Q: What does rev-vdW-DF2 give for ZrCl₄ on clean NiAl(110) (not dissociated, surface concentration 1.08E14 cm-2)?
A: The length of the shortest adsorbate-to-surface Zr-Ni bond is 2.40 Å.

Task: estimate the rev-vdW-DF2 result for Zr(NMe2)4 adsorbed on bare NiSi(010), in the setting Pnma, whose b is the shortest axis (not dissociated, surface concentration 0.44E14 cm-2) (remark: partly dissociated, with a bond stretched by over 18%; the thin slab distorts; the surface is metastable, as it has a lower form).
Answer: length of the shortest adsorbate-to-surface Zr-Ni bond 2.94 Å